Computed values

gold copper gallium oxide AuCuGa$_{2}$O$_{4}$ (P$\bar{6}$m2, no. 187), (11$\bar{2}$0) facet, 6.0 Å thick
functional: PBEsol
γ$_{surf}$: 1.01 J/m^2

germanium monotelluride (GeTe), film with its surfaces parallel to the (100) planes, thickness ≈ 12 Å, Cd substituted for the outermost Ge
functional: LDA
electronic density of states near the Fermi level (within about 0.2 eV): 0.369 states/eV per atom

titanium iron phosphide TiFeP (P$\bar{6}$2m, no. 189), S$_{P}$ center (next to 3 Fe and 6 Ti), 1 in every 9 substituted
functional: PBEsol
substitutional energy: 0.34 eV

V2CoNi2Si4 (P3m1), (11-20) surface, 3.8 Å film
functional: r2SCAN
electronic density of states near the Fermi level (within about 0.2 eV): 0.473 states/eV per atom
spin polarization near the Fermi level: 37.17 %
maximum spin magnetic moment on a single atom: 2.254 μB

CdHgZnTe3 (P3m1), neutral Zn-on-Hg antisite (site 1 of 2), 36-atom cell, from the pure elements
functional: r2SCAN
formation energy E$_{f}$: -0.75 eV

Hf-Mo-Ga compound Hf$_{2}$MoGa$_{5}$ (I4/mmm, no. 139), neutral V$_{Ga}$ center (next to 6 Ga, 4 Hf and 2 Mo), 32-atom supercell, referenced to the pure elements
functional: r2SCAN+SOC
remark: doubtful: it includes the strain energy of another functional's geometry
formation energy E$_{f}$: 1.54 eV

rubidium thallium zinc antimonide RbTlZn$_{2}$Sb$_{2}$ (P$\bar{3}$m1, no. 164), (11$\bar{2}$0) facet, 6.8 Å thick
functional: HSE06
computed lowest direct bandgap: 0.954 eV

Ga$_{3}$AlMg$_{4}$Te$_{4}$Se$_{6}$ (Cm, no. 8)
functional: rev-vdW-DF2
formation energy per atom: -0.70 eV atom⁻¹

Pd-Ni-Cu compound PdNi$_{4}$Cu$_{4}$ (I4/mmm, no. 139), (001) facet, 7.1 Å thick
functional: r2SCAN
remark: doubtful
spin polarization near the Fermi level: -62.41 %

ZrGe (Pnma), (001) surface, 8.1 Å film
functional: r2SCAN
γ$_{surf}$: 1.38 J/m^2

Cu-Au-Sn compound CuAuSn$_{8}$ (C222, no. 21)
functional: LDA
remark: doubtful: it includes the strain energy of another functional's geometry
formation energy per atom: -0.02 eV atom⁻¹

MgCdZnO3 (P2/m)
functional: r2SCAN
cell parameter a: 5.440 Å
cell parameter along the b axis: 3.128 Å
c-axis length: 7.653 Å
angle between the a and c axes of the conventional cell: 90.22 °

barium platinum palladium germanide Ba$_{2}$Pt$_{3}$PdGe$_{4}$ (P$\bar{4}$m2, no. 115), neutral V$_{Ge}$ center (site 3 of 3), supercell of 30 atoms
functional: r2SCAN
average outward displacement of the defect's nearest neighbors: 0.361 Å
max. displacement of host atoms: 0.409 Å

Cu4Pd2AuSn (Amm2)
functional: r2SCAN
V/N: 14.3 Å3/atom

Ag-Al compound Ag$_{2}$Al (C2/c, no. 15)
functional: HSE06
remark: doubtful: it includes the strain energy of another functional's geometry
formation energy per atom: -0.06 eV atom⁻¹

TlRuOCl$_{4}$ (C2/m, no. 12), 2D slab, 2L
functional: optPBE-vdW
electronic density of states near the Fermi level (within about 0.2 eV): 0.415 states/eV per atom